Calculated properties

We ran DFT-PBE on TiAs [Fm-3m] (-4.5% biaxial strain in the (001) plane, other dimensions held) and found that its mean distance to the nearest neighbour is 2.478 Å, its shortest distance from As to its first shell of neighbours is 2.478 Å and its longest distance from As to its first shell of neighbours is 2.595 Å. When HfSi4Ti [Amm2, no. 38] (uniaxial strain ∥ [001]: -1%) is calculated with DFT-PBEsol, the density of states within about 0.2 eV of the Fermi level is 0.230 states/eV per atom, the energy relative to the unstrained cell is 0.849 meV/atom and the uniaxial stress, positive in tension is -1.740 GPa. When ScAlN2 [Pna21] (-0.75% biaxial strain in the (100) plane) is calculated with DFT-PBEsol (remark: doubtful), the mean electron mass is 1.16 electron masses. We ran MACE-MPA-0 (machine-learned potential) on CNNb2Ti2 [Pm, no. 6] (remark: without LO-TO splitting) and found that its top optical phonon is 536 cm⁻¹. We ran DFT (LDA) on Sb2Te3 [Pnma, no. 62] ((100) in-plane biaxial strain of +1%) (remark: doubtful) and found that its calculated band gap is 0.38 eV. In the lab, Sb2Te3 (phase not stated) shows a band gap of 0.3 eV (approximate value, p-type). We ran DFT-PBE on MgPdZn2 [Fm-3m, no. 225] and found that its density of states within about 0.2 eV of the Fermi level is 0.278 states/eV per atom and its mean Fermi velocity is 11.81 10⁵ m/s. When Si8Ti3Zr [C222, no. 21] ((001) in-plane biaxial strain of +1.5%) is calculated with DFT-PBE, the density of states within about 0.4 eV of the Fermi level is 0.375 states/eV per atom, the energy relative to the unstrained cell is 7.014 meV/atom and the mean in-plane stress, positive in tension is 4.916 GPa. When a two-dimensional structure of Br2Fe (in-plane εxx = εyy = +1%) is calculated with MACE-MPA-0 (machine-learned potential), the lowest optical phonon at the zone centre (negative if imaginary) is 76.83 cm⁻¹.